Calculated properties

FeO(NO3) (Pna21), (110) face / r2SCAN+U+rVV10 (remark: perhaps lowered by a distortion) / surface formation energy: 0.2 J/m²
chalcopyrite MgSiN2 (I-42d), (102) surface / DFT-r2SCAN / surface formation energy: 2.4 J/m²
ZnBeSe2 (Pna21), (110) face / DFT-r2SCAN / surface formation energy: 0.4 J/m²
perovskite-type YRh3B (Pm-3m), (100) surface / DFT-PBEsol / surface formation energy: 2.3 J/m²
K2SbOF5 (P21/m), (100) face / DFT-r2SCAN / surface formation energy: 0.2 J/m²
Bi2Se2S (P-3c1), (0001) surface / r2SCAN+rVV10 / surface formation energy: 0.1 J/m²
K4La10Te11 (P-3m1), (0001) surface / r2SCAN+rVV10 / surface formation energy: 0.1 J/m²
chalcopyrite BeCN2 (I-42d), (102) face / DFT-r2SCAN / surface formation energy: 2.0 J/m²
Ca2Sm3Pt3 (P63/mcm), (0001) face / DFT-r2SCAN / surface formation energy: 0.7 J/m²
WNiBe (Imma), (100) face, without spin polarization / DFT-r2SCAN / surface formation energy: 3.3 J/m²
RbBaScWO6 (F-43m), (110) face / DFT-r2SCAN / surface formation energy: 1.1 J/m²
Na3PbNb4O12 (Im-3), (211) face / DFT-r2SCAN / surface formation energy: 1.2 J/m²
PtZn3 (P63/mmc), (10-11) face / DFT-r2SCAN / surface formation energy: 1.1 J/m²
PdAl16Ti7O40 (Pmm2), (101) face / DFT-r2SCAN (remark: may be polar) / surface formation energy: 1.1 J/m²
CuMnS2 (R3m), (10-14) face / DFT-r2SCAN / surface formation energy: 0.5 J/m²
Ag13Zn2 (P-1), (100) face / DFT-r2SCAN / surface formation energy: 1.0 J/m²
LaSc8Mg23 (P4/mmm), (221) face / DFT-r2SCAN / surface formation energy: 1.0 J/m²
VFeSn (F-43m), (100) surface / DFT-r2SCAN / surface formation energy: 1.5 J/m²
Ti2ReAl (Fm-3m), (331) face / DFT-PBEsol / surface formation energy: 2.4 J/m²
ScIn7Ge7O24(CO4) (P1), (-113) face / DFT-r2SCAN (remark: may be polar) / surface formation energy: 1.1 J/m²
ScFeGe2 (Pbam), (110) face / DFT-r2SCAN / surface formation energy: 1.2 J/m²
Hf4AsN4Te (P-3m1), (0001) face / DFT-r2SCAN / surface formation energy: 0.6 J/m²
Li2CrO4 (R-3), (01-12) surface, no spin / DFT-r2SCAN / surface formation energy: 0.5 J/m²
FeNiP6 (C2/m), (010) surface, no spin / DFT-r2SCAN / surface formation energy: 1.3 J/m²
Ba3MgSi2O8 (P-3m1), (10-10) face / DFT-r2SCAN / surface formation energy: 1.0 J/m²
Nb4WCN4 (Amm2), (017) face / DFT-r2SCAN / surface formation energy: 3.1 J/m²
ordered IrTe1.5Se1.5 (Fdd2), (102) face / r2SCAN+rVV10 (remark: may be polar) / surface formation energy: 0.8 J/m²
La3Y3IrGa2 (P-62m), (11-20) face / DFT-PBEsol / surface formation energy: 1.0 J/m²
Co9Ga8Sb2 (P-1), (1-30) face / DFT-r2SCAN / surface formation energy: 1.1 J/m²
TlAgZnGeS4 (I-4), (112) face / r2SCAN+rVV10 / surface formation energy: 0.5 J/m²
LiAlZr6I12 (R-3), (3-1-21) face / r2SCAN+rVV10 / surface formation energy: 0.3 J/m²
Nb2O3 (R-3c), (01-12) face / DFT-r2SCAN / surface formation energy: 0.9 J/m²